At the r2SCAN meta-GGA level, InGa$_4$AlP$_6$ in Pmm2, no. 25 (+3% axial strain along [001] at fixed cross-section) shows a m$_h$* (harmonic average over directions) of 0.244 m₀, an E(ε) − E(0) of 7.531 meV atom⁻¹ and a uniaxial tensile stress (negative in compression) of 3.895 GPa.

At the r2SCAN meta-GGA level, ScInAlN$_3$ in P3m1, no. 156 (-2.4% uniaxial deformation along [0001]) shows a m$_h$* (harmonic average over directions) of 0.577 m₀, an E(ε) − E(0) of 3.477 meV atom⁻¹ and a uniaxial tensile stress (negative in compression) of -3.060 GPa.

At the r2SCAN meta-GGA level, CsRbAg$_6$Te$_4$ in C2/m, no. 12 (-0.8% uniaxial deformation along [001]) (remark: doubtful: the result may have an error that comes from the set-up or the analysis) shows a m$_h$* (harmonic average over directions) of 0.549 m₀.

According to EV93, Lu$_2$Bi$_4$O$_9$ in C2, no. 5 (same cell size and shape as La$_2$Bi$_4$O$_9$) (remark: doubtful) has a m$_h$* (harmonic average over directions) of 3.036 m₀.

At the GLLB-SC level, AgNCO in P2$_1$/m, no. 11 (under an applied pressure of 4.5 GPa) (remark: doubtful) shows a m$_h$* (harmonic average over directions) of 1.347 m₀.

According to SCAN+rVV10, silica (SiO$_2$) in Cc, no. 9 (remark: doubtful) has a m$_h$* (harmonic average over directions) of 2.366 m₀.

At the WC level, YTaN$_2$O in P4mm, no. 99 (under an applied pressure of 10 GPa) shows a m$_h$* (harmonic average over directions) of 0.397 m₀.

According to r2SCAN+D3(BJ)-ATM, C$_{14}$H$_{12}$Br$_4$ in P$\bar{1}$, no. 2 (under an applied pressure of 0.5 GPa) has a m$_h$* (harmonic average over directions) of 1.665 m₀.

At the rev-vdW-DF2+U level, C$_{10}$H$_{24}$Cu$_2$N$_4$O$_8$ in P$\bar{1}$, no. 2 (under an applied pressure of 1 GPa) (remark: not the ground state; doubtful) shows a m$_h$* (harmonic average over directions) of 2.668 m₀.

At the r2SCAN meta-GGA level, AuScO$_2$ in R$\bar{3}$m, no. 166 shows a m$_h$* (harmonic average over directions) of 0.405 m₀, an arithmetic mean of the Voigt and Reuss shear moduli of 44.33 GPa, a Young's modulus (Voigt–Reuss–Hill average) of 121.1 GPa, an elastic stiffness constant C$_{11}$ of 216.0 GPa and an elastic stiffness constant C$_{12}$ of 75.73 GPa.

According to GLLB-SC, K2NiF4-type Ca2SiO4 in I4/mmm (at 8 GPa) has a m$_h$* (harmonic average over directions) of 1.258 m₀.

According to rVV10, BiBr3 in R-3 has a m$_h$* (harmonic average over directions) of 1.770 m₀, an arithmetic mean of the Voigt and Reuss shear moduli of 6.32 GPa, a Young's modulus (Voigt–Reuss–Hill average) of 16.38 GPa, an elastic stiffness constant C$_{11}$ of 23.43 GPa and an elastic stiffness constant C$_{12}$ of 10.61 GPa.

According to r2SCAN meta-GGA, silver indium selenide (AgInSe$_2$) in P4$_2$/m, no. 84 has a m$_h$* (harmonic average over directions) of 0.824 m₀, an arithmetic mean of the Voigt and Reuss shear moduli of 3.25 GPa, a Young's modulus (Voigt–Reuss–Hill average) of 8.65 GPa, an elastic stiffness constant C$_{11}$ of 11.45 GPa and an elastic stiffness constant C$_{12}$ of 4.21 GPa.

At the DFT (PBEsol) level, wurtzite copper hydride (-1.2% equibiaxial strain in (0001)) shows a m$_h$* (harmonic average over directions) of 0.458 m₀, an E(ε) − E(0) of 1.143 meV atom⁻¹ and a mean in-plane stress (negative in compression) of -1.813 GPa.

According to rev-vdW-DF2, LuInS$_3$ in Cmc2$_1$, no. 36 has a m$_h$* (harmonic average over directions) of 0.524 m₀.

According to LAK, AuC$_2$N$_3$ in Cmcm, no. 63 (remark: doubtful) has a m$_h$* (harmonic average over directions) of 0.803 m₀.

At the GLLB-SC level, ZrMoWO$_8$ in Cm, no. 8 (-1.5% uniaxial deformation along [010]) (remark: doubtful) shows a m$_h$* (harmonic average over directions) of 2.441 m₀.

According to HSE06+D3(BJ), copper(I) dicyanamide (CuC$_2$N$_3$) in Cmcm, no. 63 (shear strain of +2.4% between the [001] and [100] directions) (remark: doubtful) has a m$_h$* (harmonic average over directions) of 1.051 m₀.

According to r2SCAN meta-GGA, PbHfSiO5 in C2/c (+1.5% biaxial strain in the (100) plane) has a m$_h$* (harmonic average over directions) of 1.466 m₀ and a mean in-plane stress (negative in compression) of 4.482 GPa.

According to r2SCAN+D3(BJ), C4S6 in P21/c has a m$_h$* (harmonic average over directions) of 1.833 m₀.

At the r2SCAN+D3(BJ) level, C$_{18}$H$_{16}$N$_2$O$_4$ in P$\bar{1}$, no. 2 (-1% equibiaxial strain in (100)) (remark: doubtful) shows a m$_h$* (harmonic average over directions) of 4.309 m₀.

According to BLYP, MgIn2ZrN4 in Pmm2 has a m$_h$* (harmonic average over directions) of 0.794 m₀.

According to r2SCAN+D4, Mg6SeS2Te3 in P31m (remark: doubtful) has a m$_h$* (harmonic average over directions) of 0.513 m₀.

At the r2SCAN+D3(BJ) level, C$_2$Cl$_6$Br$_5$SeTa in Cmc2$_1$, no. 36 (remark: doubtful) shows a m$_h$* (harmonic average over directions) of 3.689 m₀.